Simulation summary

Formula, Space group, System, Theory, Seebeck coefficient S at T = 600 K and doping concentration 1e+18 cm⁻³ [μV K⁻¹], Seebeck coefficient S at T = 600 K and doping concentration 1e+19 cm⁻³ [μV K⁻¹], Seebeck coefficient S at T = 600 K and doping concentration 1e+20 cm⁻³ [μV K⁻¹], Seebeck coefficient S at T = 600 K and doping concentration 1e+21 cm⁻³ [μV K⁻¹]
BaCu2GeS4, P3121, electrons, HSE06+SOC, -592, -395, -207, -65